Simulation summary

crystal  symmetry  system  theory  remark  radial distance R of the 2 nearest Si atoms from Ni [Å]  longitudinal force constant Φ_L(Ni–Si) for the 2 Si atoms nearest to Ni [eV/Å²]  3rd to 4th shortest Ni–Si interatomic distance [Å]  k_stretch(Ni–Si) for the 3rd–4th nearest Si [eV/Å²]
4H-silicon carbide  P63mc, no. 186  Ni substituting for C, 4H polytype, quasi-cubic (k) C site, neutral  PBEsol  from a small supercell, whose images affect the defect strongly  2.06  16.5  2.12  11.4